DFT results

| compound | symmetry | case | theory | remark | result |
|---|---|---|---|---|---|
| uncovered W(110) substrate | - | one impact of a neutral 50 eV Ar atom, incident along the normal, on a line that passes 0.87 Å from W at the top and 0.84 Å from W 2.1 Å below the top, slab at 0 K | r²SCAN molecular dynamics | not checked against measurements; one trajectory, not a mean | kinetic energy of the reflected argon atom 26.26 eV; scattered Ar energy normalized to its incident energy 52.5 %; off-normal exit angle of the reflected Ar projectile 30 °; θ_scat of reflected Ar (measured from the incident direction) 150 ° |
| Ga1 In1 O4 Zn1 | No. 10 | Tc incorporated on the Ga sublattice, Ga and Zn ordered in rows, charge +2, spin 1, about Cs symmetry, nucleus: O with 1 Tc at 1.94 Å and 3 In at 2.25 to 2.31 Å, 1.94 Å from the atom with the most spin | HSE06 | - | p-orbital spin population in the atom's PAW sphere 0.066 electrons |
| tetragonal (P42/nmc) Hf0.5Zr0.5O2 with N on 1.56% of the anion sites and F on 1.56% of the anion sites | - | fully relaxed, single Hf16Zr16O62NF SQS | r²SCAN+rVV10 | this method missed its lab check; functionals disagree widely | one third of the trace of the static dielectric tensor at fixed strain 61.6; lowest eigenvalue of the clamped static dielectric tensor 18.5; intermediate principal static dielectric constant (strain-clamped) 70.5; highest principal static relative permittivity at constant strain 95.7 |
| α-Al2O3 | R-3c | C on O's site, charge -2, C1 symmetry | RPBE at r²SCAN's lattice | - | average C–Al bond length over 3 bonds to the defect C 1.899 angstrom |